{"compound": "WPt2Co", "space_group": "Ama2", "method": "HSE06", "density of states within about 0.4 eV of the Fermi level [states/eV per atom]": 0.455, "spin polarisation near the Fermi level [%]": 14.74, "largest spin moment on one atom [μB]": 2.171}
{"compound": "CrRu5", "space_group": "P4/mmm", "method": "TASK", "density of states within about 0.4 eV of the Fermi level [states/eV per atom]": 1.104}